First-principles data

At the PET-OMat-S (machine-learned potential) level, Be1 Se5 Zn4 (I-4m2) shows a frequency of the lowest Γ-point optical mode (negative values denote imaginary frequencies) of 54.00 cm^-1. According to MACE-MPA-0 (machine-learned potential), GeSiO4 (C2221) has a volume per atom of 16 Å^3/atom.